β-Si<sub>3</sub>N<sub>4</sub>(0001) surface with 6.0 NH<sub>2</sub> and 6.0 NH groups per nm², surface N atom (bonded to H and Si, and to Si of the adsorbate; donating an H bond to N; level with the adsorbate-free surface's top heavy atom) beside the adsorbed product of the step N-SiH2(NEt2)* + NH2 → N-SiH(NH2)(NEt2)* + H (earlier: SiH2(NEt2)2 binds at N-H and loses NEt2 as HNEt2), adsorption density 0.67 nm⁻² | PBEsol ΔSCF on r2SCAN+rVV10 geometries (remark: its lab check passed, but had no case like this; the product may have lower forms) | E<sub>B</sub>(N 1s) (adsorbate-free surface E<sub>vac</sub> = 0, calibrated to one experimental line) 401.36 eV | N 1s core-level shift with respect to the substrate line 0.81 eV
bare NiSi(010), in the setting Pnma, whose b is the shortest axis, N atom (bonded to 2 C and Zr; one of 2 alike) of intact adsorbed Zr(NEtMe)4, coverage 0.44 per nm² | PBEsol ΔSCF on r2SCAN+rVV10 geometries (remark: its lab check passed, but had no case like this; the thin slab distorts; the surface is metastable, as it has a lower form; partly dissociated, with a bond stretched by over 18%) | binding energy of the N 1s photoemission line (zero at the Fermi level, calibrated using one measured line) 398.14 eV
hydroxylated monoclinic HfO<sub>2</sub> (001) facet with 7.6 μ-OH groups per nm², N atom (in C8H25N4Sn; bonded to H, 2 C and Sn; donating an H bond to O) of reacted Sn(NMe2)4 (turned into C8H25N4Sn (with H from the slab, on Hf and O)), adsorption density 0.95 nm⁻² | HSE06 ΔSCF on r2SCAN+rVV10 geometries (remark: its lab check passed, but had no case like this; other products may be lower) | E<sub>B</sub>(N 1s) (adsorbate-free surface E<sub>vac</sub> = 0, calibrated to one experimental line) 405.02 eV
fluorinated wurtzite ZnO(10-10), with 11.9 F per nm², N atom (bonded to 2 C and Si) of intact adsorbed SiMe2(NMe2)2, coverage 0.75 per nm² | PBEsol ΔSCF on r2SCAN+rVV10 geometries (remark: its lab check passed, but had no case like this; the surface is metastable, as it has a lower form; a bond of the surface opens) | E<sub>B</sub>(N 1s) (adsorbate-free surface E<sub>vac</sub> = 0, calibrated to one experimental line) 405.21 eV
a-Si<sub>2</sub>N<sub>2</sub>O with 1.7 NH<sub>2</sub>/nm², 3.4 OH/nm² and 3.4 NH/nm², surface N atom (bonded to 2 H and Si, and to C of the adsorbate; donating 2 H bonds to N; 0.6 Å below the adsorbate-free surface's top heavy atom) beside intact adsorbed MeCHO, adsorption density 0.85 nm⁻² | PBEsol ΔSCF on r2SCAN+rVV10 geometries (remark: its lab check passed, but had no case like this; one small patch, and a learned potential made the glass; the surface is metastable, as it has a lower form; at best metastable, as a reacted form is lower) | E<sub>B</sub>(N 1s) (adsorbate-free surface E<sub>vac</sub> = 0, calibrated to one experimental line) 404.78 eV | N 1s core-level shift with respect to the substrate line 2.48 eV
TaN(001)/m-HfO<sub>2</sub>(001)/TaN(001) MIM structure, N atom (bonded to 5 Ta at 2.07 to 2.70 Å; 3.2 Å from the defect's centre; in the electrode's outer plane) at C on O's site (2.2 Å into the monoclinic HfO2(001) from the electrode's outer plane) in a stack | LAK ΔSCF on r2SCAN geometries (remark: atoms' shifts narrowly missed their lab check; one small model of the interface; the stack has a lower, rebuilt form) | N 1s CEBE (zero at E<sub>F</sub>, scale calibrated to one measured line) 397.25 eV | N 1s core-electron binding energy (CEBE) minus its mean inside the electrode without the defect -0.39 eV
a-SiO<sub>2</sub> with F coverage of 4.1 nm⁻², N atom (bonded to H, C and N) of intact adsorbed 1,2,4-triazole, adsorption density 0.69 nm⁻² | HSE06 ΔSCF on r2SCAN+rVV10 geometries (remark: its lab check passed, but had no case like this; one small patch, and a learned potential made the glass; the surface is metastable, as it has a lower form) | E<sub>B</sub>(N 1s) (adsorbate-free surface E<sub>vac</sub> = 0, calibrated to one experimental line) 408.56 eV
amorphous InGaZnO<sub>4</sub> with 6.9 OH groups/nm², N atom (in C2H7GaNO; bonded to 2 C and Ga, and to Ga of the surface) of the adsorbed product of the step O-Ga(NMe2)2* + H2O → O-Ga(NMe2)(OH)* + HNMe2 (earlier: Ga(NMe2)3 monomer binds at O-H and loses NMe2 as HNMe2), adsorption density 0.86 nm⁻² | HSE06 ΔSCF on r2SCAN+rVV10 geometries (remark: its lab check passed, but had no case like this; one small patch, and a learned potential made the glass; the surface is metastable, as it has a lower form; the product may have lower forms) | E<sub>B</sub>(N 1s) (adsorbate-free surface E<sub>vac</sub> = 0, calibrated to one experimental line) 404.17 eV
NH<sub>2</sub>/H-terminated GaN(10-10) (one NH<sub>2</sub> on each top-layer Ga, one H on each top-layer N), surface N atom (bonded to 3 H and Ga; donating an H bond to Br, donating an H bond to N; 0.1 Å above the adsorbate-free surface's top heavy atom) beside reacted HBr (split into Br (with no bond to the surface) and H (on N)), adsorption density 1.01 nm⁻² | r2SCAN ΔSCF on r2SCAN+rVV10 geometries (remark: its lab check passed, but had no case like this; other products may be lower) | E<sub>B</sub>(N 1s) (adsorbate-free surface E<sub>vac</sub> = 0, calibrated to one experimental line) 404.12 eV | N 1s core-level shift with respect to the substrate line 3.04 eV | N 1s CLS in the initial-state approximation, relative to the substrate peak 1.40 eV | final-state term of ΔE<sub>B</sub>(N 1s) relative to the substrate peak 1.64 eV
NH<sub>2</sub>/H-terminated AlN(10-10) (one NH<sub>2</sub> on each top-layer Al, one H on each top-layer N), surface N atom (bonded to 2 H and Al, and to Zn of the adsorbate; donating an H bond to N; level with the adsorbate-free surface's top heavy atom) beside the adsorbed product of the step N-H* + ZnEt2 → N-ZnEt* + C2H6, adsorption density 1.08 nm⁻² | PBEsol ΔSCF on r2SCAN+rVV10 geometries (remark: its lab check passed, but had no case like this; the product may have lower forms) | E<sub>B</sub>(N 1s) (adsorbate-free surface E<sub>vac</sub> = 0, calibrated to one experimental line) 402.48 eV | N 1s core-level shift with respect to the substrate line 1.53 eV
hydroxylated anatase TiO<sub>2</sub>(001) surface (4.7 terminal OH/nm²), N atom (bonded to H and 2 C) of intact adsorbed imidazole, adsorption density 0.78 nm⁻² | HSE06 ΔSCF on r2SCAN+rVV10 geometries (remark: the real surface's full reconstruction is left out) | E<sub>B</sub>(N 1s) (adsorbate-free surface E<sub>vac</sub> = 0, calibrated to one experimental line) 407.20 eV
bare C54-TiSi2(001), N atom (bonded to 2 C and Hf, and to Ti of the surface; one of 2 alike) of intact adsorbed Hf(NEtMe)4, coverage 0.64 per nm² | r2SCAN ΔSCF on r2SCAN+rVV10 geometries (remark: its lab check passed, but had no case like this; the thin slab distorts; the surface is metastable, as it has a lower form) | binding energy of the N 1s photoemission line (zero at the Fermi level, calibrated using one measured line) 398.31 eV
pristine tungsten (110) substrate, N atom (bonded to 2 C and Hf, and to W of the surface; one of 3 alike) of intact adsorbed Hf(NEtMe)4, adsorption density 0.67 nm⁻² | PBEsol ΔSCF on r2SCAN+rVV10 geometries (remark: its lab check passed, but had no case like this) | binding energy of the N 1s photoemission line (zero at the Fermi level, calibrated using one measured line) 398.80 eV
Al<sub>2</sub>O<sub>3</sub> (amorphous) contacted on both sides by TiN(001), N atom (bonded to 6 Ti at 2.10 to 2.12 Å; 3.0 Å from the defect's centre; 2.1 Å into the electrode from the electrode's other outer plane) at O on N's site (4.2 Å into the electrode from the electrode's outer plane) in a stack | r2SCAN ΔSCF (remark: atoms' shifts narrowly missed their lab check; one small model of the interface; the stack has a lower, rebuilt form) | N 1s CEBE (zero at E<sub>F</sub>, scale calibrated to one measured line) 397.34 eV | N 1s core-electron binding energy (CEBE) minus its mean inside the electrode without the defect 0.21 eV
TiN(111) with NH adsorbed at 100% of the lattice positions that the next N atoms would occupy, N atom (in C6H18N3Ti; bonded to 2 C and Ti; accepting an H bond from N; one of 2 alike) of the adsorbed product of the step N-Ti(NEtMe)3* + NH3 → N-Ti(NH2)(NEtMe)2* + HNEtMe (earlier: Ti(NEtMe)4 binds at N-H and loses NEtMe as HNEtMe), adsorption density 1.08 nm⁻² | PBEsol ΔSCF on r2SCAN+rVV10 geometries (remark: its lab check passed, but had no case like this; an idealized termination; the product may have lower forms; the hole is probably overscreened in this small cell) | binding energy of the N 1s photoemission line (zero at the Fermi level, calibrated using one measured line) 398.03 eV | N 1s core-level shift with respect to the substrate line 0.60 eV
amorphous HfO2 and amorphous SiO2 between TiN(001) electrodes with 1.7 more O per nm², N atom (bonded to 1 H at 1.02 Å and 5 Ti at 2.13 to 2.29 Å; bonded to the added H; in the electrode's outer plane against the amorphous HfO2) at interstitial H (1.0 Å outside the electrode's outer plane against the amorphous HfO2) in a stack | r2SCAN ΔSCF (remark: atoms' shifts narrowly missed their lab check; one small model of the interface; the stack has a lower, rebuilt form) | N 1s CEBE (zero at E<sub>F</sub>, scale calibrated to one measured line) 397.37 eV | N 1s core-electron binding energy (CEBE) minus its mean inside the electrode without the defect 0.19 eV
OH-terminated β-Ga<sub>2</sub>O<sub>3</sub>(010) with 5.8 terminal and 5.8 bridging hydroxyls per nm², N atom (in C8H26HfN4; bonded to H, 2 C and Hf; donating an H bond to O; one of 2 alike) of reacted Hf(NMe2)4 (turned into C8H26HfN4 (with H2 from the slab, on O)), adsorption density 0.73 nm⁻² | r2SCAN ΔSCF on r2SCAN+rVV10 geometries (remark: its lab check passed, but had no case like this; other products may be lower) | E<sub>B</sub>(N 1s) (adsorbate-free surface E<sub>vac</sub> = 0, calibrated to one experimental line) 404.69 eV
hydroxylated (-111) surface of monoclinic ZrO<sub>2</sub> (2.3 terminal OH/nm², 2.3 bridging OH/nm², 2.3 H<sub>2</sub>O/nm²), N atom (in C9H24HfN3; bonded to 2 C and Hf; one of 2 alike) of the adsorbed product of the step O-H* + Hf(NEtMe)4 → O-Hf(NEtMe)3* + HNEtMe, adsorption density 0.75 nm⁻² | PBEsol ΔSCF on r2SCAN+rVV10 geometries (remark: its lab check passed, but had no case like this; the product may have lower forms) | E<sub>B</sub>(N 1s) (adsorbate-free surface E<sub>vac</sub> = 0, calibrated to one experimental line) 402.19 eV
bare InP(110) surface, N atom (bonded to 2 C and Hf, and to In of the surface) of intact adsorbed HfCp(NMe2)3, adsorption density 0.68 nm⁻² | r2SCAN ΔSCF on r2SCAN+rVV10 geometries (remark: its lab check passed, but had no case like this) | E<sub>B</sub>(N 1s) (adsorbate-free surface E<sub>vac</sub> = 0, calibrated to one experimental line) 403.30 eV
OH- and H-passivated Si(100)-2×1 (one of each per dimer, OH lining one side of the row and H the other), N atom (in a molecule with no bond to the surface; bonded to 2 H and C; accepting an H bond from O, donating an H bond to O) of intact adsorbed BuNH2, adsorption density 0.85 nm⁻² | PBEsol ΔSCF on r2SCAN+rVV10 geometries (remark: the surface is metastable, as it has a lower form) | E<sub>B</sub>(N 1s) (adsorbate-free surface E<sub>vac</sub> = 0, calibrated to one experimental line) 403.63 eV
a-SiO<sub>2</sub>/a-InGaZnO<sub>4</sub> stack (model 2), added N atom (bonded to 1 Ga at 1.90 Å, 1 Zn at 1.92 Å and 2 In at 2.07 to 2.36 Å; 1.6 Å into the amorphous InGaZnO4 from the interface) at an O vacancy with 2 N in place of 2 O beside it (charge 0; 2.6 Å into the amorphous InGaZnO4 from the interface) in a stack | HSE06 ΔSCF (remark: atoms' shifts narrowly missed their lab check; one small model of the interface; includes a wider rearrangement of the stack; atoms move off their sites) | N 1s BE vs. amorphous InGaZnO<sub>4</sub> VBM (calibrated to one measured line) 393.99 eV
amorphous Ta<sub>2</sub>O<sub>5</sub> with 4.7 OH groups/nm², N atom (in C8H20N2OTa; bonded to 2 C and Ta) of the adsorbed product of the step O-Ta(NtBu)(NEt2)2* + H2O → O-Ta(NtBu)(NEt2)(OH)* + HNEt2 (earlier: Ta(NtBu)(NEt2)3 binds at O-H and loses NEt2 as HNEt2), adsorption density 0.79 nm⁻² | PBEsol ΔSCF on r2SCAN+rVV10 geometries (remark: its lab check passed, but had no case like this; one small patch, and a learned potential made the glass; the surface is metastable, as it has a lower form; the product may have lower forms) | E<sub>B</sub>(N 1s) (adsorbate-free surface E<sub>vac</sub> = 0, calibrated to one experimental line) 403.04 eV
a-HfO<sub>2</sub>/a-InGaZn<sub>4</sub>O<sub>7</sub> stack, added N atom (bonded to 1 O at 1.51 Å, 1 Ga at 1.93 Å, 1 Zn at 2.14 Å and 1 Hf at 2.34 Å; 0.2 Å into the amorphous HfO2 from the interface) at an O vacancy with added N (charge +1; 0.2 Å into the amorphous HfO2 from the interface) in a stack | HSE06 ΔSCF (remark: atoms' shifts narrowly missed their lab check; one small model of the interface) | core-level N 1s binding energy (on a scale that puts the mean O 1s line of the amorphous HfO2 at 531 eV, calibrated to one measured line of each element) 399.85 eV
nitrided SiO2 on the polar faces of 4H-SiC, N atom (bonded to 1 H at 1.03 Å and 3 Si at 1.86 to 1.96 Å; bonded to the added H; 1.2 Å into the amorphous SiO2 from the interface at the Si face (0001) of 4H-SiC) at interstitial H (charge +1; 1.4 Å into the amorphous SiO2 from the interface at the Si face (0001) of 4H-SiC) in a stack | HSE06 ΔSCF (remark: atoms' shifts narrowly missed their lab check; one small model of the interface) | N 1s XPS peak position in binding energy (4H-SiC VBM at zero, calibrated to one measured peak) 398.85 eV
bare cubic TaN(100), distorted, N atom (bonded to 2 C and Si) of intact adsorbed SiH(NMe2)3, coverage 0.65 per nm² | PBEsol ΔSCF on r2SCAN+rVV10 geometries (remark: its lab check passed, but had no case like this; the thin slab distorts; the surface is metastable, as it has a lower form; the slab is probably too thin, so it may be 0.4 eV off; the hole is probably overscreened in this small cell) | binding energy of the N 1s photoemission line (zero at the Fermi level, calibrated using one measured line) 399.41 eV | N 1s core-level shift with respect to the substrate line 0.77 eV
bare Al(111), N atom (bonded to 2 C and Zr) of intact adsorbed ZrCp(NMe2)3, coverage 0.91 per nm² | PBEsol ΔSCF on r2SCAN+rVV10 geometries (remark: its lab check passed, but had no case like this; partly dissociated, with a bond stretched by over 18%; the hole is probably overscreened in this small cell; a charge-transfer final state, so the main line may lie higher) | binding energy of the N 1s photoemission line (zero at the Fermi level, calibrated using one measured line) 398.48 eV
bare MgO(100) surface, N atom (bonded to 2 C and Si, and to Mg of the surface; one of 2 alike) of intact adsorbed SiH2(NEt2)2, adsorption density 0.57 nm⁻² | HSE06 ΔSCF on r2SCAN+rVV10 geometries (remark: its lab check passed, but had no case like this) | E<sub>B</sub>(N 1s) (adsorbate-free surface E<sub>vac</sub> = 0, calibrated to one experimental line) 402.69 eV
O-enriched TiN(001)/monoclinic ZrO<sub>2</sub>(010)/TiN(001) heterostructure (O excess of 5.5 nm⁻²), N atom (bonded to 6 Ti at 2.10 to 2.20 Å; 2.9 Å from the defect's centre; 4.3 Å into the electrode from the electrode's other outer plane) at O on N's site (4.3 Å into the electrode from the electrode's outer plane) in a stack | PBEsol ΔSCF on r2SCAN geometries (remark: atoms' shifts narrowly missed their lab check; one small model of the interface) | N 1s CEBE (zero at E<sub>F</sub>, scale calibrated to one measured line) 397.35 eV | N 1s core-electron binding energy (CEBE) minus its mean inside the electrode without the defect -0.05 eV | ΔE<sub>init</sub>(N 1s) relative to the mean binding energy inside the electrode of the defect-free cell -0.05 eV | final-state contribution to the N 1s core-level shift relative to the mean line inside the electrode without the defect 0.00 eV
(0001) face of hexagonal-phase La<sub>2</sub>O<sub>3</sub> after hydroxylation, with OH at an areal density of 10.0 nm⁻², N atom (in C12H29N3Ta; bonded to C and Ta; accepting an H bond from O) of the adsorbed product of the step O-H* + Ta(NtBu)(NEt2)3 → O-Ta(NtBu)(NEt2)2* + HNEt2, adsorption density 0.83 nm⁻² | r2SCAN ΔSCF on r2SCAN+rVV10 geometries (remark: its lab check passed, but had no case like this; one of several forms of this termination; the surface is metastable, as it has a lower form; the product may have lower forms; a little less sure, as it converged slowly) | E<sub>B</sub>(N 1s) (adsorbate-free surface E<sub>vac</sub> = 0, calibrated to one experimental line) 399.69 eV
bare Pt(111), N atom (in C5H16NSi2; bonded to H and 2 Si, and to Pt of the surface) of reacted SiMe3(NHSiMe3) (split into C5H16NSi2 (on Pt) and CH3 (on Pt)), coverage 0.94 per nm² | RPBE ΔSCF on r2SCAN+rVV10 geometries (remark: its lab check passed, but had no case like this; other products may be lower) | binding energy of the N 1s photoemission line (zero at the Fermi level, calibrated using one measured line) 397.89 eV
hydroxyl-terminated α-Al<sub>2</sub>O<sub>3</sub>(0001) at a bridging OH coverage of 15.3 nm⁻², N atom (bonded to 2 C and Ga; accepting an H bond from O; one of 3 alike) of intact adsorbed Ga(NMe2)3, adsorption density 0.73 nm⁻² | PBEsol ΔSCF on r2SCAN+rVV10 geometries (remark: its lab check passed, but had no case like this) | E<sub>B</sub>(N 1s) (adsorbate-free surface E<sub>vac</sub> = 0, calibrated to one experimental line) 402.47 eV
Mo(110), with half a layer of O in threefold hollows (2×1), N atom (in C3H8N; bonded to 2 C, and to 2 Mo of the surface) of reacted Zr(NEtMe)4 (split into C9H24N3Zr (on Mo and O) and C3H8N (on Mo)), coverage 0.55 per nm² | r2SCAN ΔSCF on r2SCAN+rVV10 geometries (remark: its lab check passed, but had no case like this; other products may be lower) | binding energy of the N 1s photoemission line (zero at the Fermi level, calibrated using one measured line) 398.11 eV